At the ωB97M-V/SMD//B3LYP-D4 level, the intermediate in the aqueous cleavage of the Ge-O bond of Ge(GeH3)2(OH)-OGeH3 (a cluster model of germanium's native oxide) by HCl (3 further explicit waters, etchant at 1 mol/L, its parts already together, associative path; at this point: adduct) shows a Ge–O(leaving group) Wiberg bond index of 0.40, an IAO atomic charge at the Ge centre of 0.79 e, an IAO charge on the leaving O of -0.79 e and a WBI(Ge–Cl, new bond) of 0.41. According to ωB97M-V/SMD//B3LYP-D4, the fifth transition state in the aqueous cleavage of the Ge-O bond of GeF3-OSiH3 (a cluster model of SiGe's oxide) by acid hydrolysis with H3O⁺ (3 further explicit waters, etchant at 1 mol/L, associative path; at this point: Ge-O breaks) has a Ge–O(leaving group) Wiberg bond index of 0.07, an IAO atomic charge at the Ge centre of 1.90 e and an IAO charge on the leaving O of -0.88 e. According to ωB97M-V/SMD//B3LYP-D4, the third transition state in the aqueous cleavage of the Ge-O bond of Ge(OH)F2-OSiH3 (a cluster model of SiGe's oxide) by HF with H3O⁺ (3 further explicit waters, etchant at 1 mol/L, its parts already together, associative path; at this point: 2 H transfers) has a Ge–O(leaving group) Wiberg bond index of 0.48, an IAO atomic charge at the Ge centre of 1.84 e and an IAO charge on the leaving O of -0.84 e. At the ωB97M-V/SMD//B3LYP-D4 level, the Ge-O acid-hydrolysis TS2 of the GeO cluster model Ge(OH)-OGeOH with H3O⁺ in water (3 further explicit waters, etchant at 1 mol/L, associative path; at this point: H transfer) shows a Ge–O(leaving group) Wiberg bond index of 0.64, an IAO atomic charge at the Ge centre of 0.90 e and an IAO charge on the leaving O of -0.82 e. At the ωB97M-V/SMD//B3LYP-D4 level, transition state 2 of the aqueous-phase Ge(OGeH3)2(OH)-OGeH3 + H3PO4 reaction (Ge–O scission, cluster model of GeO2) (3 further explicit waters, etchant at 1 mol/L, associative path; at this point: 2 H transfers) shows a Ge–O(leaving group) Wiberg bond index of 0.57, an IAO atomic charge at the Ge centre of 1.69 e and an IAO charge on the leaving O of -0.91 e. At the ωB97M-V/SMD//B3LYP-D4 level, transition state 2 of the aqueous-phase Ge(OGeH3)2(OH)-OGeH3 + HF reaction (Ge–O scission, cluster model of GeO2) (3 further explicit waters, etchant at 1 mol/L, associative path; at this point: H transfer) shows a Ge–O(leaving group) Wiberg bond index of 0.63, an IAO atomic charge at the Ge centre of 1.73 e and an IAO charge on the leaving O of -0.93 e. According to ωB97M-V/SMD//B3LYP-D4, the second intermediate in Ge–O bond cleavage of Ge(OH)-OGeOH (GeO cluster model) by HCl in water (3 further explicit waters, etchant at 1 mol/L, its parts already together, associative path; at this point: adduct) has a Ge–O(leaving group) Wiberg bond index of 0.75, an IAO atomic charge at the Ge centre of 0.86 e and an IAO charge on the leaving O of -0.91 e. At the ωB97M-V/SMD//B3LYP-D4 level, the third intermediate in the aqueous cleavage of the Ge-O bond of Ge(OH)3-OGe(OH)3 (a cluster model of GeO2) by HF (1 further explicit water, etchant at 1 mol/L, associative path; at this point: adduct) shows a Ge–O(leaving group) Wiberg bond index of 0.38, an IAO atomic charge at the Ge centre of 1.78 e, an IAO charge on the leaving O of -0.80 e and a WBI(Ge–F, new bond) of 0.53. At the ωB97M-V/SMD//B3LYP-D4 level, the intermediate in the aqueous cleavage of the Ge-O bond of Ge(OH)3-OH by F⁻ (3 further explicit waters, etchant at 1 mol/L, associative path; at this point: adduct) shows a Ge–O(leaving group) Wiberg bond index of 0.69, an IAO atomic charge at the Ge centre of 1.75 e, an IAO charge on the leaving O of -0.86 e and a WBI(Ge–F, new bond) of 0.45.